Computed values

Q: What does optB88-vdW//rev-vdW-DF2 give for the reaction Rh(CH2CHCHCH2)(Cp)* → Rh(CH2CHCHCH2)* + (Cp)* on Rh(111) precovered with 7.6 CO per nm² (1.57 nm² cell) (remark: the same calculation in rev-vdW-DF2 missed its lab check on clean surfaces' barriers; an adsorbate's ring lies on the surface, and has nearly left its metal; the top lies below the separated reactants or products)?
A: The activation barrier from the adsorbed reactant is -0.02 eV.

Task: estimate the r2SCAN+rVV10//rev-vdW-DF2 result for the reaction Ir(EtCp)(chd)* → Ir(cyclo[C(CHCH3)CHCHCHCH])(chd)* + H* on Ir(211) (chd: 1,3-cyclohexadiene) (remark: the same calculation in rev-vdW-DF2 missed its lab check; an adsorbate's ring lies on the surface, and has nearly left its metal; the saddle is mainly another motion than the bond's breaking).
Answer: activation barrier from the adsorbed reactant 0.26 eV

Q: What does RPBE//rev-vdW-DF2 give for N₂O* → N₂* + O* on Ru(0001) with 1.3 1,5-cyclooctadiene molecules per nm² preadsorbed (1.59 nm² cell, cod: 1,5-cyclooctadiene)?
A: The activation barrier from the adsorbed reactant is 0.05 eV, the reverse activation barrier from the separately adsorbed products is 3.04 eV and the energy of the transition state relative to the gas-phase reactant is -0.13 eV.

Task: estimate the optB88-vdW//rev-vdW-DF2 result for the reaction Hf(MeCp)2(NH2)* → Hf(MeCp)2* + NH2* on Hf/N-terminated HfN(100) (remark: the same calculation in rev-vdW-DF2 missed its lab check).
Answer: activation barrier from the adsorbed reactant 1.00 eV